Calculated properties

Osmium incorporated on the aluminum sublattice (Os_Al) in wurtzite aluminum nitride (space group P6₃mc) (charge 0, spin 1/2, about Cs symmetry, nucleus: Al with 4 N at 1.85 to 1.89 Å, 3.26 Å from the atom with the most spin, mean of 2 alike) was studied in HSE06 (remark: the isotropic part lacks core polarization), where its smallest-magnitude principal value of the ²⁷Al hyperfine tensor equals 28.9 MHz, its principal ²⁷Al hyperfine coupling of second-largest magnitude equals 29.4 MHz and its largest-magnitude principal value of the ²⁷Al hyperfine tensor equals 35.6 MHz.